Task: estimate the HLE17 result for Bi2HfO6Pb (No. 146).
Answer: calculated energy gap 3.2 eV